PBEsol on HSE06 geometries predicts that B on C's site next to S on C's site in C [Fd-3m] (charge 0, spin 1/2, about Cs symmetry, nucleus: B with 3 C at 1.55 to 1.56 Å and 1 S at 1.72 Å, part of the defect, 1.72 Å from the atom with the most spin) has an isotropic ¹¹B hyperfine coupling a of -3.95 MHz, an axial ¹¹B hyperfine coupling b (A∥ = a + 2b) of 0.84 MHz, a quadrupole coupling eQVzz/h of ¹¹B of 1.91 MHz and a net spin on the atom (in its Voronoi cell) of 0.009 electrons.
DFT-r2SCAN predicts that an O atom (bonded to 3 In and 1 Zn at 1.98 to 2.34 Å) in a-In-Zn-O (cation ratio In:Zn = 2:1) (pristine structure from quench run 3) (remark: such values missed their lab check; a learned potential made the glass) has a quadrupole coupling C_Q of ¹⁷O of -1.91 MHz and a field-gradient asymmetry η of 0.80.
DD-r2SCAN gives Au on Ga's site in β-Ga2O3 [C2/m] (on the Ga site with 6 O neighbours at a mean 2.00 Å, net spin 1 μB at charge -1 and 0 μB at charge -2) (remark: it has rearranged away from the named sites; one vibration describes it poorly; the host also self-traps holes; such barriers missed their lab check, and real ones can be far lower) a Marcus capture barrier (hole capture at charge -2) of 0.82 eV.
rev-vdW-DF2 gives the transition state for diffusion of C into the N-terminated ε-TaN(10-11) surface (C at 1.2 at./nm², between its strongest binding sites 0 to 2.15 Å and 2.15 to 4.3 Å under the surface) (remark: the saddle leads to a state with a displaced host atom) a largest displacement of a host atom of 0.98 Å and a strain energy of the host lattice of 1.95 eV.